Calculated properties

At the HSE06 fit to orders level, cubic Fe2O3 [#206] (transition: Néel) shows a HSE06 Weiss constant from a fit to ordered spin states of -640 K. In experiments on Fe2O3 (hematite, R-3c), the Curie-Weiss temperature is -2000 K.